Calculated properties

With PBEsol on HSE06 geometries, we obtain for Si_C–F_C in 4H-silicon carbide (4H polytype, charge 0, spin 1/2, on the quasi-cubic site of C and the quasi-cubic site of C, about C1 symmetry, nucleus: Si with 4 C at 1.85 to 1.90 Å, 2.97 Å from the atom with the most spin) (remark: the isotropic part lacks core polarization) a ²⁹Si isotropic hyperfine coupling constant of -24.1 MHz and an axial spin-dipolar term b of the ²⁹Si A-tensor (A∥ = a_iso + 2b) of -0.84 MHz.
Calculations on Ag_Si in beta-silicon nitride [P6_3/m, #176] (charge +1, spin 2, about Cs symmetry, nucleus: Si with 4 N at 1.69 to 1.74 Å, 3.6 Å from the atom with the most spin, mean of 2 alike) with HSE06 hybrid DFT (remark: the ground state is unsure; the isotropic part lacks core polarization) yield a ²⁹Si isotropic hyperfine coupling constant of 5.69 MHz and an axial spin-dipolar term b of the ²⁹Si A-tensor (A∥ = a_iso + 2b) of 0.24 MHz.
With r2SCAN on HSE06 geometries, we obtain for Mn_i–Au_Si in silicon (charge -1, spin 5/2, about C3v symmetry, nucleus: Si with 4 Si at 2.36 to 2.44 Å and 1 Mn at 2.73 Å, 2.73 Å from the atom with the most spin, mean of 3 alike) (remark: sensitive to the k-mesh; the isotropic part lacks core polarization) a ²⁹Si isotropic hyperfine coupling constant of -2.05 MHz and an axial spin-dipolar term b of the ²⁹Si A-tensor (A∥ = a_iso + 2b) of -1.26 MHz.
With DD-PBE0 on HSE06 geometries, we obtain for Cu_i–Zr_Si in alpha-quartz silica (charge 0, spin 1/2, about C1 symmetry, nucleus: Si with 4 O at 1.59 to 1.62 Å, 4.74 Å from the atom with the most spin) (remark: this charge is never the stable one; the isotropic part lacks core polarization) a ²⁹Si isotropic hyperfine coupling constant of -7.06 MHz and an axial spin-dipolar term b of the ²⁹Si A-tensor (A∥ = a_iso + 2b) of -0.42 MHz.
With r2SCAN on HSE06 geometries, we obtain for Cr_Si in sinoite (disilicon dinitride oxide) (charge -2, spin 2, about C1 symmetry, nucleus: Si with 1 O at 1.63 Å and 3 N at 1.64 to 1.74 Å, 3.04 Å from the atom with the most spin) (remark: the isotropic part lacks core polarization) a ²⁹Si isotropic hyperfine coupling constant of -9.86 MHz and an axial spin-dipolar term b of the ²⁹Si A-tensor (A∥ = a_iso + 2b) of -0.59 MHz.